Computed values

crystal	space group	method	magnetic moment [μB per atom]
SrCo12B6	R-3m	r2SCAN meta-GGA	0.5
AsAu₂Li	Cmme, orthorhombic	r2SCAN meta-GGA	0.0
CuMoSe₂	Cm, monoclinic	r2SCAN meta-GGA	0.0
CrLuO₃	R3̄, rhombohedral	r²SCAN+U	0.0